Simulation summary

Compound & Space group & Method & Result & measured \\
\hline
GaTeBr & Pnnm & r2SCAN+rVV10 & density 4.98 g/cm³; energy above competing phases -48 meV/atom; cohesive energy 3.01 eV/atom & GaTeBr (phase not stated): density = 4.83 g/cm³ \\
barium calcium titanium oxide BaCaTi$_{2}$O$_{6}$ & Pmc2$_{1}$ & r2SCAN & density 5.01 g/cm³; energy above competing phases 32 meV/atom; cohesive energy 6.45 eV/atom & - \\
CuHgSBr & Pmn2$_{1}$ & r2SCAN+D4 & density 6.37 g/cm³; energy above competing phases 69 meV/atom & CuHgSBr (orthorhombic): density = 6.62 g/cm³ (203 K, calculated from X-ray cell) \\
ZrTcZn & Cmcm & PBE & density 8.13 g/cm³; energy above competing phases 176 meV/atom; cohesive energy 4.88 eV/atom; states at Fermi level 0.93 per eV per atom & - \\
CsPdBr3 & Pm-3m & HSE06+D3 & density 5.73 g/cm³ & - \\
PtGeTe & P2$_{1}$3 & r2SCAN & density 10.52 g/cm³; cohesive energy 4.42 eV/atom & - \\
sodium calcium palladium hydride NaCaPdH$_{4}$ & I4mm & r2SCAN & density 3.62 g/cm³; energy above competing phases 96 meV/atom; cohesive energy 2.77 eV/atom; states at Fermi level 0.07 per eV per atom & - \\
NaCuSe & P4/nmm & r2SCAN & density 4.90 g/cm³; energy above competing phases 41 meV/atom; cohesive energy 3.22 eV/atom & - \\